Within GGA-PBEsol, Ni2ZnHgGa2 [No. 47] (1/1 superlattice) is found to have an energy of formation of -0.2 eV/atom.

Within rVV10, SiGeS4 [P-3m1] (1 + 1 superlattice) is found to have an energy of formation of -0.4 eV/atom.